First-principles data

Po (space group R-3m), neutral Po vacancy, 32-atom cell by PBEsol → density of states within about 0.4 eV of the Fermi level 0.589 states/eV per atom